Computed values

1. Hf4CoAu (P4/mmm): r2SCAN sizes of spin moments (with spin-orbit coupling, Co) 1.35 μB